Calculated properties

Task: estimate the RPBE//r²SCAN+rVV10 result for the reaction C2H4(g) → C2H4* (addition to dangling bonds; one C atom bonds to each site) at the two atoms of the upper terrace's last dimer (bare Si and bare Si) on otherwise H-saturated Si(001)(2×1) containing rebonded SB steps (4.73 nm² simulation cell) (remark: r2SCAN+rVV10 missed its lab check on barriers).
Answer: barrier height referenced to the adsorbed state 0.00 eV, saddle-point energy relative to the separated reactants -0.04 eV and reverse barrier 1.72 eV

Q: What does ωB97M-V//r²SCAN+rVV10 give for the ligand transfer F* + SiBr(CH3)3 → Br* + SiF(CH3)3, which hands Br to a top Zn atom (originally bonded to 4 F and 1 O) on fluorinated wurtzite ZnO(10-10) with 11.9 F/nm² (in-plane supercell area: 1.34 nm2) (remark: r2SCAN+rVV10 missed its lab check on barriers; the barrier may be largely the molecule's release from another site; the surface is metastable, as it has a lower form)?
A: The E(TS) − E(adsorbed state) is 0.56 eV, the transition-state energy vs. reactants at infinite separation is -0.16 eV and the reverse activation barrier relative to the adsorbed products is 1.16 eV.

Task: estimate the RPBE//r²SCAN+rVV10 result for the reaction N-H* + WF6 → N-WF5* + HF (first ligand exchange) on TiN(111), with a full layer of NH in the places of the next N (0.93 nm² cell) (remark: r2SCAN+rVV10 missed its lab check on barriers; a higher saddle may lie on the way; a lower path may exist).
Answer: barrier height referenced to the adsorbed state 2.31 eV and saddle-point energy relative to the separated reactants 1.78 eV

Q: What does RPBE//r²SCAN+rVV10 give for the reaction AsH3(g) → AsH2* + H* (dissociative adsorption; AsH2 goes to the Al atom and H to the N atom) at two bonded surface atoms (bare Al and bare N) on AlN(11-20) (clean surface) (computational cell spanning 1.07 nm^2) (remark: r2SCAN+rVV10 missed its lab check on barriers; a higher saddle may lie on the way)?
A: The E_act (adsorbed reactants → TS) is 0.93 eV, the relative energy of the TS (separated reactants = 0) is 0.64 eV and the reverse barrier is 1.49 eV.